1. BiIn3S4 [Cc]: r2SCAN+rVV10 G 16 GPa, Young's modulus 42 GPa
2. SnCu2Br6 [P2_1/c]: r2SCAN+rVV10 calculated VBM–CBM gap 0.43 eV
3. L11 silver antimony telluride(01-15) slab: PBEsol surface energy 0.34 J/m²
4. Ta4GeB(112) slab [P4/mcc]: r2SCAN surface energy 2.87 J/m²
5. Mg3Al2Ge3O12 [Ia-3d]: r2SCAN volume 10.1 Å³ per atom
6. ScGa [Cmcm]: PBEsol mean linear thermal expansion coefficient at 300 K (full QHA, PBEsol) 11.6 ×10⁻⁶ K⁻¹, PBEsol share of the thermal expansion from γ > 0 modes offset by γ < 0 modes at 300 K 2 %
7. Ba5Ga6O14 [Cmc21], interstitial Li: r2SCAN (remark: may include the filling of a band) binding energy of a single interstitial Li atom -0.29 eV, voltage for inserting one lithium atom -0.29 V
8. Au15Pt [P-6m2]: r2SCAN G 23 GPa, Young's modulus 67 GPa
9. TaBaS3(21-30) slab [P6_3/mmc]: PBEsol workfunction 3.73 eV
10. Sn2Te3(0001) slab [R-3m]: r2SCAN+rVV10 surface energy 0.18 J/m²
11. HfTeSe [P3m1], neutral vacancy on the selenium sublattice (V_Se): r2SCAN+rVV10 total magnetic moment change ΔM upon vacancy formation 0.00 μ_B
12. Heusler Co2MnSi [Fm-3m]: r2SCAN mass density 7.67 g cm⁻³, ΔE vs. competing phases -123 meV per atom, cohesive energy per atom 4.81 eV atom⁻¹, total density of states (TDOS) at E_F 0.28 per eV per atom